DFT results

DFT-LDA predicts that neutral V<sub>N</sub> (next to 4 Hf and 2 Zr) in tetragonal ordered Hf<sub>0.75</sub>Zr<sub>0.25</sub>N (space group I4/mmm) (32-atom cell) has an average DOS within approximately ±0.4 eV of the Fermi level of 0.323 states/eV per atom.
DFT-LDA predicts that a (11-20)-cut slab of ordered Hg<sub>0.4</sub>Zn<sub>0.6</sub>S (about 8 Å thick (on the ordered crystal's own axes), with Se for the outermost S) has an ionization potential of 5.83 eV.
GGA-PBE predicts that a (11-20)-cut slab of ordered Hg<sub>0.5</sub>Cd<sub>0.5</sub>Se (about 9 Å thick) has a CBM depth below vacuum of 4.58 eV.
SCAN gives the (010) face of orthorhombic Ta<sub>2</sub>O<sub>5</sub> (tantala) (space group Cmmm) (13.0 Å film) a CBM depth below vacuum of 4.64 eV. Experiment gives Ta2O5 (phase not stated) an electron affinity of 3.2 eV.
revPBE gives Sr2NbTiO6 (space group P4/mmm) a theoretical band gap E<sub>g</sub> of 0.00 eV.
RPBE predicts that rhombohedral Ga<sub>2</sub>O<sub>3</sub> (gallium(III) oxide) (space group R-3) has a theoretical min. direct gap of 2.705 eV. Experimentally, Ga2O3 (β, C2/m) has a smallest direct gap of 4.9 eV (ARPES).
PET-OMat-S (machine-learned potential) gives orthorhombic Pd<sub>3</sub>PtS<sub>4</sub> (space group Fmmm) a Hill shear modulus of 23.79 GPa, an E<sub>VRH</sub> of 66.08 GPa, a maximum phonon frequency at Γ (simulation cell) of 406.4 1/cm, a mixing enthalpy with respect to P42/mmc PtS and P42/mmc PdS of -1.133 meV per atom, a ν<sub>H</sub> of 0.389 and an isotropic aggregate V<sub>P</sub> of 4.342 km/s.
GGA-PBE predicts that a neutral Ga vacancy (site 3 of 3) in InGa3P4 (space group R3m) (32-atom cell) has a mean radial displacement of the defect's first coordination shell (positive outward) of -0.056 Å and a maximum host-atom displacement Δr<sub>max</sub> of 0.091 Å.
AM05 gives neutral V<sub>Cd</sub> in rhombohedral CdInAlO<sub>4</sub> (space group R3m) (28-atom cell, from the pure elements) (remark: doubtful: it includes the strain energy of another functional's geometry) a defect formation energy of 4.98 eV.
r2SCAN+D3(BJ)-ATM predicts that the chalcopyrite copper aluminium diselenide(110) surface (6.0 Å film) has an ionization potential of 5.68 eV.
r²SCAN predicts that neutral V<sub>Cu</sub> in trigonal Pt<sub>2</sub>CuAl<sub>6</sub> (space group P-3m1) (36-atom cell) (remark: doubtful) has an average DOS within approximately ±0.4 eV of the Fermi level of 0.317 states/eV per atom.
Stillinger-Weber (force field) predicts that trigonal CdHgSTe (space group P3m1) has a volume per atom of 29.1 Å³ per atom.
vdW-DF-C09 predicts that the orthorhombic VSnO<sub>4</sub>(100) surface (space group Cmmm) (6.5 Å film) (remark: doubtful: it includes the strain energy of another functional's geometry) has a surface energy per unit area of 1.06 J/m2.
GGA-PBEsol gives CoCuSi2 (space group Pmc21) an average DOS within approximately ±0.2 eV of the Fermi level of 0.298 states/eV per atom.
PET-OMat-S (machine-learned potential) gives Ta3Ge5Si (space group C2) a formation energy per atom of -0.26 eV atom⁻¹.
GGA-PBE predicts that K<sub>Ba</sub> in trigonal Cs<sub>2</sub>BaHfS<sub>4</sub> (space group P-3m1) (1 in 4) has an average DOS within approximately ±0.4 eV of the Fermi level of 0.809 states/eV per atom.
revTPSS gives the rocksalt calcium selenide(110) surface (space group Fm-3m) (4.2 Å film) an ionization potential of 4.90 eV.
GGA-PBE gives the (110) face of galena (lead(II) sulfide) (space group Fm-3m) (10.6 Å film) an ionization potential of 4.35 eV. When PbS (Fm-3m) is measured, the ionisation energy is 5 eV (photoemission threshold).
SevenNet-0 (machine-learned potential) gives cubic Ta<sub>6</sub>AuSb (space group Pm-3) (remark: doubtful: the cell is unstable against strain in DFT) a bulk modulus B<sub>0</sub> of 218 GPa.
GGA-PBE predicts that the tetragonal Sc<sub>2</sub>GaAlN<sub>4</sub>(110) surface (space group P4/mmm) (10.8 Å film) has a CBM depth below vacuum of 3.30 eV.
DFT-LDA predicts that monoclinic ZrGeSi<sub>4</sub>N<sub>8</sub> (space group Pm) (remark: doubtful: it includes the strain energy of another functional's geometry) has a mixing enthalpy with respect to Pm GeSi<sub>2</sub>N<sub>4</sub> and Pm ZrSi<sub>2</sub>N<sub>4</sub> of 29.03 meV per atom.
GGA-PBEsol predicts that Ga<sub>Si</sub> (next to 5 Ge and 5 W) in monoclinic WGeSi (space group Cm) (1 in 12) has an average DOS within approximately ±0.4 eV of the Fermi level of 0.222 states/eV per atom.
PBE+D3(BJ) gives an atomically thin sheet of monoclinic ZrPtSe<sub>3</sub>Te (space group Cm) (1 layer) a cleaving energy of 0.45 J/m2.
MACE-MPA-0 (machine-learned potential) predicts that Ge<sub>As</sub> (site 1 of 2) in orthorhombic ordered GaAs<sub>0.5</sub>Sb<sub>0.5</sub> (space group Pmm2) (1 in 6) has a substitution energy E<sub>sub</sub> of 0.72 eV.